| compound | space group | method | polycrystalline P-wave velocity V_P [km s⁻¹] | transverse elastic wave velocity v_t of the polycrystalline material [km s⁻¹] | elastic Debye temperature [K] |
|---|---|---|---|---|---|
| BaCuAs | P63/mmc | r2SCAN+rVV10, from the elastic constants | 4.26 | 2.52 | 284 |
| Cu₂Se₄SiTl | I4̄2m, no. 121 | r2SCAN+rVV10, from the elastic constants | 3.29 | 1.48 | 174 |
| CeO₄₈PoSr₂₃Te₇ | P1̄, no. 2 | r2SCAN, from the elastic constants | 5.73 | 3.08 | 413 |
| SSb | C2/c, no. 15 | r2SCAN+rVV10, from the elastic constants | 2.15 | 1.15 | 120 |
| beta-CN₂Sr | - | r2SCAN+rVV10, from the elastic constants | 5.00 | 1.79 | 176 |